crystal	symmetry	method	result
HfSc₂B₆	P6/mmm, hexagonal	DFT (r2SCAN)	lightness (L*) 68; a* coordinate in CIELAB color space -5; colour coordinate b* -9; CIELAB chroma C* 10
Ru₂ZrSi₂	I4/mmm, tetragonal	DFT (r2SCAN)	mean Bader atomic volume of zirconium 14.4 Å^3; mean Bader atomic volume of ruthenium 18.9 Å^3; mean Bader atomic volume of silicon 12.7 Å^3